Computed values

Pb3ZnO4 (#25); MS-PBEl; electron band mass 0.76 mₑ
TaYO4 (#36); r2SCAN meta-GGA (remark: doubtful); electron band mass 1.59 mₑ
Ti2HfSiC4 (#156); optB88-vdW; electron band mass 0.64 mₑ
Sc2LuLi3Te6 (#162); DFT (PBEsol); electron band mass 0.47 mₑ
ordered Mg0.5Zn0.5GeAs2 (#82); HSEsol; electron band mass 0.08 mₑ
Cd2ZnBeS2Se2 (#6); MS0; electron band mass 0.18 mₑ
CdPb3Te2S2 (#47); r2SCAN meta-GGA (remark: doubtful); electron band mass 0.33 mₑ
GaAcBaO4 (#107); AM05; electron band mass 0.52 mₑ